Computed values

At the hybrid DFT (HSE06) level, a neutral Al vacancy (V_Al) in AlZn2Pt in P63/mmc, no. 194 (32-atom cell, μ_i = μ_i(pure element)) (remark: doubtful: it includes the strain energy of another functional's geometry) shows a ΔE_f of 1.9 eV.

According to HSE06+D3, Sb2AsS2 in C2/m, no. 12 has an average spacing between adjacent layers of 5.396 Å.

According to DFT (r2SCAN), PtMoVTi in F-43m, no. 216 has a lattice parameter a of 6.184 Å, a density of 10.95 g/cm^3, an average nearest-neighbour interatomic distance of 2.678 Å and a shortest interatomic distance d_min of 2.678 Å.

According to r²SCAN+D3(BJ)-ATM, a (0 0 1)-oriented surface of CuZrF6 (copper(II) hexafluorozirconate) in C2/m, no. 12 (12.4-Å-thick slab) (remark: doubtful: it includes the strain energy of another functional's geometry) has a surface energy per unit area of 0.3 J m-2.

At the r²SCAN+SOC level, a neutral Pt vacancy (V_Pt) in PtIrBa2Ge in P4/nmm, no. 129 (30-atom supercell) shows a density of states within about 0.4 eV of the Fermi energy of 0.443 states/eV per atom.

At the rev-vdW-DF2 level, a 2D sheet of InSbSe in Cm, no. 8 (1L) shows a heat of formation of -0.2 eV/atom.

At the DFT-PBEsol level, O-site S (S_O) (site 1 of 2) in TaCa2Na3O6 in Fddd, no. 70 (sublattice concentration 1/12) shows a substitutional energy of 3.3 eV.

According to hybrid DFT (HSE06), In8AuPd6 in R-3, no. 148 has a calculated bandgap energy of 0.0 eV.

At the hybrid DFT (HSE06) level, a neutral Co vacancy in CoGa5 in I4/mcm (24-atom cell) shows a density of states within about 0.4 eV of the Fermi energy of 0.271 states/eV per atom.

At the hybrid DFT (HSE06) level, Mg-site Cu (Cu_Mg) in Mg3Sr4 in Cmmm, no. 65 (sublattice concentration 1/12) shows a substitutional energy of 0.6 eV.

At the HSEsol level, a (1 1 0)-oriented surface of MnMoTa2 in P4/mmm, no. 123 (8.8-Å-thick slab) shows a calculated bandgap energy of 0.0 eV.

At the DFT-PBEsol level, Sb substituting for Ge in Zr4Co7Ge6 in Im-3m (1 in 12) shows a density of states within about 0.4 eV of the Fermi energy of 0.602 states/eV per atom.